DFT results

formula  system  theory  disordering temperature by a learned potential's cluster expansion [K]  temperature of full disorder by a learned potential's cluster expansion [K]  share of antisites at 1000 K by a learned potential's cluster expansion [%]  ordering energy by a learned potential's cluster expansion [meV per atom]
chalcopyrite BeSiP2  pair: Be Si  PET-MAD, in a cluster expansion on structures that the potential relaxed and DFT didn't  1700  1760  0.0  96